First-principles data

Within HSE06, the (101) surface of MgZnSi2P4 [I-4] (ending in half a plane of P over Zn, from the bulk band edges) is found to have an electron affinity of 4.39 eV.

Within r2SCAN, a dilute Sr solute in L10 FePt [P4/mmm] (remark: it replaces Fe) is found to have a heat of solution at saturation of 3.58 eV and a change of volume of 16.6 Å³ per solute atom.